Calculations on an ordered monolayer of the alkene C8H3F5 (Si-H* + R-CH=CH2 → Si-CH2CH2R*, R = pentafluorophenyl) on (100)-oriented silicon (2x1 reconstruction, each dimer atom passivated by one hydrogen atom) (3.38 molecules/nm², 2 per cell) with rev-vdW-DF2 (remark: this kind of calculation missed its lab check; such changes were mostly too negative) yield a coating-induced vacuum level shift without band bending of 0.87 eV.
Calculations on one W atom on a defect-free, freestanding hexagonal SiO2 bilayer (initial adsorption site, periodic layer of 84 atoms per supercell) with r2SCAN+rVV10 yield an absolute HOMO level on the vacuum scale, atom side of -4.22 eV and an ε_LUMO relative to E_vac on the atom's side of -2.55 eV.
With r2SCAN+rVV10, we obtain for the reaction O-H* + GaEt3 → O-GaEt2* + C2H6 (first ligand exchange) on hydroxylated α-Al2O3(0001), with 15.3 bridging OH per nm² (1.37 nm² cell) (remark: not checked against measurements) an E_ads of the unreacted molecule (negative = bound) of -1.28 eV, an overall reaction energy, from separated reactants to separated products of -1.61 eV, a reaction energy for the lowest-energy site found, between separated reactants and separated products of -1.68 eV, a ΔE_rxn from the separated reactants to the adsorbed products, prior to desorption of -1.94 eV and a desorption energy of the gaseous product of 0.33 eV.
With DFT-LDA, we obtain for wurtzite AlN with In on 16.7% of the cation sites ((0001) film at +3% biaxial strain, one quasi-random Al40In8N48 cell, single domain) (remark: not checked against measurements) a piezoelectric constant e33 of 2.06 C/m2, a piezoelectric constant e31 of -0.49 C/m2, a piezoelectric constant e15 of -0.21 C/m2 and an effective piezoelectric stress coefficient e31,f of a clamped film of -1.27 C/m2.